{"formula": "H30Si14C6O25", "sg": "P1, no. 1", "xc": "r2SCAN+rVV10", "total (electronic + ionic) dielectric constant": 2.7}
{"formula": "MoKCl3", "sg": "C2/c, no. 15", "xc": "r2SCAN+U", "mass density [g/cc]": 2.75, "formation energy with respect to competing phases [meV/atom]": 125}
{"formula": "Gd2Ba3O5Br2", "sg": "I4/mmm, no. 139", "xc": "r2SCAN+rVV10", "largest site-resolved magnetic moment [Bohr magnetons]": 6.78, "volume magnetization μ_0M [T]": 0.00, "energy of the lowest non-ferromagnetic order relative to the ferromagnetic state [meV per magnetic atom]": -1}
{"formula": "ordered HgTe0.5Se0.5", "sg": "P3_221, no. 154", "xc": "HSE", "calculated electronic band gap [eV]": 1.08}
{"formula": "NiO(OH)", "sg": "Pmn21", "xc": "r2SCAN+U+rVV10", "largest site-resolved magnetic moment [Bohr magnetons]": 1.16, "volume magnetization μ_0M [T]": 0.40, "absolute spin polarisation at the Fermi level [%]": 100, "energy of the lowest non-ferromagnetic order relative to the ferromagnetic state [meV per magnetic atom]": 101.4}
{"formula": "Ag4Yb3", "sg": "Immm, no. 71", "xc": "r²SCAN", "formation energy per atom [eV atom⁻¹]": -0.30}
{"formula": "K3Au3Bi2", "sg": "P-3m1", "xc": "r2SCAN+rVV10", "formation energy per atom [eV atom⁻¹]": -0.35}
{"formula": "AgCs3I4", "sg": "P-42_1c, no. 114", "xc": "r2SCAN+rVV10", "mass density [g/cc]": 4.68, "formation energy with respect to competing phases [meV/atom]": 41, "cohesive energy E_c [eV atom⁻¹]": 2.80}
{"formula": "AlBaGeH", "sg": "P3m1, no. 156", "xc": "HSE", "calculated electronic band gap [eV]": 1.23}
{"formula": "BiBa2At", "sg": "R-3m, no. 166", "xc": "r2SCAN+rVV10", "volume [Å^3/atom]": 47.5}
{"formula": "LiNa2Sb", "sg": "P4/nmm, no. 129", "xc": "r2SCAN+rVV10", "volume [Å^3/atom]": 22.6}
{"formula": "V3Co2N", "sg": "P4132", "xc": "GGA-PBEsol", "volume [Å^3/atom]": 10.5}
{"formula": "ordered CrAs0.5P1.5", "sg": "Pm, no. 6", "xc": "r2SCAN+rVV10", "net magnetic moment μ [Bohr magnetons per atom]": 0.00}
{"formula": "Ru2SiP", "sg": "P2_1, no. 4", "case": "without spin polarization", "xc": "r²SCAN", "volume [Å^3/atom]": 13.6}
{"formula": "LiNaB2O4", "sg": "P2_1/c, no. 14", "case": "compare: mixture", "xc": "DFT-LDA", "DFT-LDA atomic volume [Å^3/atom]": 9.23, "LDA-calculated formation enthalpy ΔH_f at 0 K [eV atom⁻¹]": -2.559}
{"formula": "Ag3Rb3F13", "sg": "C2/m, no. 12", "xc": "r²SCAN", "largest site-resolved magnetic moment [Bohr magnetons]": 0.34, "volume magnetization μ_0M [T]": 0.00, "energy of the lowest non-ferromagnetic order relative to the ferromagnetic state [meV per magnetic atom]": -3}
{"formula": "EuSO4", "sg": "Cmcm, no. 63", "xc": "GGA-PBE", "net magnetic moment μ [Bohr magnetons per atom]": 1.17}
{"formula": "GaPdY", "sg": "Pnma, no. 62", "xc": "r²SCAN", "formation energy per atom [eV atom⁻¹]": -0.94}
{"formula": "AgTeBr", "sg": "P4_1, no. 76", "xc": "r2SCAN+rVV10", "net magnetic moment μ [Bohr magnetons per atom]": 0.00}
{"formula": "WSrBa2O6", "sg": "P2_1, no. 4", "xc": "HSE", "calculated min. direct gap [eV]": 4.50}
{"formula": "Li2WO4-IV", "sg": "C2/c", "xc": "r²SCAN", "mass density [g/cc]": 6.04, "formation energy with respect to competing phases [meV/atom]": 7, "cohesive energy E_c [eV atom⁻¹]": 5.63}
{"formula": "Ba2SbI", "sg": "Fm-3m, no. 225", "xc": "HSE", "calculated min. direct gap [eV]": 1.50}
{"formula": "LiCrVCl6", "sg": "Pnn2", "xc": "GGA-PBE", "mass density [g/cc]": 2.81, "formation energy with respect to competing phases [meV/atom]": 26, "cohesive energy E_c [eV atom⁻¹]": 3.51}
{"formula": "Pa2MnO6", "sg": "P-3m1, no. 164", "xc": "r2SCAN+U", "formation energy per atom [eV atom⁻¹]": -3.51}